* third transition state in the aqueous cleavage of the Si-N bond of Si(NH2)3-N(SiH3)2 (a cluster model of silicon nitride) by water (helped by acetic acid), 3 further explicit waters, etchant at 1 mol/L, associative path; at this point: H transfer: ωB97M-V/SMD//B3LYP-D4 Si-N Wiberg bond order (bond to the leaving group) 0.49, intrinsic atomic orbital charge on the central Si 1.70 e, intrinsic atomic orbital charge on the leaving N -1.22 e